At the r2SCAN+SOC level, RuAl6Si2 (P-62m) shows a formation energy of -0.2 eV/atom.

At the HSE06 level, rhombohedral Ge4S2SnTe3 (R3m) (remark: doubtful: it includes the strain energy of another functional's geometry) shows a formation energy of -0.1 eV/atom.

At the HSE06 level, orthorhombic CdSSeZn (Pmn2_1) shows a formation energy of -0.8 eV/atom.

At the optB88-vdW level, orthorhombic O8V2Zn3 (Cmce) (remark: doubtful: it includes the strain energy of another functional's geometry) shows a formation energy of -2.3 eV/atom.

According to MACE-MPA-0 (machine-learned potential), rhombohedral ClErH (R-3m) (remark: doubtful: it includes the strain energy of another functional's geometry) has a formation energy of -1.4 eV/atom.

According to TM, hexagonal CaCuIn (P-62m) (remark: doubtful: it includes the strain energy of another functional's geometry) has a formation energy of -0.2 eV/atom.

At the PBEsol level, CaZn2Sn2 (I4/mmm) shows a formation energy of -0.3 eV/atom.

According to LDA, trigonal Al3As2InSb2 (P3m1) (remark: doubtful: it includes the strain energy of another functional's geometry) has a formation energy of -0.2 eV/atom.

At the r2SCAN level, tetragonal Mg2RhZr (I4/mmm) shows a formation energy of -0.4 eV/atom.

According to PBEsol, orthorhombic Cu4ScSi4U (Imma) has a formation energy of -0.4 eV/atom.

At the PBEsol level, trigonal BiBr6CsSr (P312) shows a formation energy of -1.6 eV/atom.

According to r2SCAN, Y3RhPd2Ga3 (P-62m) has a formation energy of -0.9 eV/atom.

According to AM05, orthorhombic Ag2S4SnSr (I222) has a formation energy of -0.7 eV/atom.

According to rVV10, orthorhombic NbO5V (Pmn2_1) has a formation energy of -2.6 eV/atom.

At the TM level, tetragonal Cu4MnTe4 (I-42m) (remark: doubtful: it includes the strain energy of another functional's geometry) shows a formation energy of 0.0 eV/atom.

At the r2SCAN level, monoclinic S2Sb5Se5 (C2/m) (remark: doubtful: it includes the strain energy of another functional's geometry) shows a formation energy of -0.2 eV/atom.

According to HSE06, monoclinic Al2AsIn4Sb5 (C2) has a formation energy of -0.3 eV/atom.

According to HSE06, PbSe (P63/mmc) (remark: doubtful: it includes the strain energy of another functional's geometry) has a formation energy of -0.6 eV/atom. Experimentally, PbSe (Fm-3m) has a formation enthalpy of -102.9 kJ/mol (298 K).

According to r2SCAN+SOC, tetragonal CuHfPd2 (I4/mmm) (remark: doubtful: it includes the strain energy of another functional's geometry) has a formation energy of -0.6 eV/atom.

At the PBEsol level, hexagonal HfInZr6 (P-6m2) shows a formation energy of -0.1 eV/atom.

At the HSE06 level, monoclinic CdGe2Hg3Te8 (C2) shows a formation energy of -0.2 eV/atom.

At the r2SCAN level, tetragonal PSiTa (P4/nmm) shows a formation energy of -0.7 eV/atom.

At the LDA level, tetragonal AsIn2Sb (I-42d) (remark: doubtful: it includes the strain energy of another functional's geometry) shows a formation energy of -0.1 eV/atom.

According to LDA, trigonal AlGe2La (P-3m1) has a formation energy of -0.6 eV/atom.

At the PET-OMat-S (machine-learned potential) level, rhombohedral Cu5Mo (R32) shows a formation energy of 0.3 eV/atom.

According to PET-OMat-S (machine-learned potential), tetragonal ScSeZr (P4/nmm) has a formation energy of -1.0 eV/atom.

According to PBEsol, rhombohedral HfN7Ti2Zr4 (R3m) has a formation energy of -1.9 eV/atom.

According to r2SCAN, orthorhombic Ag3Ca2CuNi6 (Imm2) has a formation energy of 0.0 eV/atom.

At the PET-OMAD-S (machine-learned potential) level, η-AuSn4 (Ccce) shows a formation energy of -0.1 eV/atom. Experiment gives AuSn4 (phase not stated) a formation enthalpy of -9.25 kcal/mol (298.15 K).

At the r2SCAN level, trigonal BaO6W2 (P-31m) shows a formation energy of -2.4 eV/atom.

According to r2SCAN, monoclinic As2Mg2Pd3 (C2/m) has a formation energy of -0.6 eV/atom.

At the PBEsol level, tetragonal FeTi4 (I4/m) shows a formation energy of -0.2 eV/atom.